DFT results

The etch step *Ti + *OH + HCl(g) → *Ti-Cl + H2O(g) (HCl turning OH into H2O) on hydroxylated anatase-phase TiO2(001) at a terminal OH density of 4.7 nm⁻² (cell area 1.28 nm²) was studied in HSE06-D3(BJ)//r2SCAN+rVV10 (remark: not checked against measurements; other bonds change too), where its minimum ΔE_rxn over the sites sampled (separated reactants → separated products) equals -0.15 eV.
Within PBEsol on HSE06 geometries, O on N's site next to Si on Al's site in wurtzite AlN (P63mc) (charge +1, spin 1/2, about Cs symmetry, nucleus: O with 3 Al at 1.82 Å, part of the defect, 2.6 Å from the atom with the most spin) (remark: this charge is never the stable one) is found to have a ¹⁷O isotropic hyperfine coupling constant of -149 MHz, a ¹⁷O dipolar hyperfine coupling T (A∥ = a_iso + 2T) of -18.9 MHz, a nuclear quadrupole coupling constant of ¹⁷O of 2.62 MHz and a net unpaired spin inside the atomic Voronoi polyhedron of 0.157 electrons.